4H-SiC [P6$_{3}$mc], Vac$_{\mathrm{C}}$–Si$_{\mathrm{C}}$ complex, 4H polytype, charge -1, C1 symmetry
functional: PBEsol at r²SCAN's lattice
⟨d(Si–Si)⟩ over 4 Si neighbors of the defect Si: 2.194 Å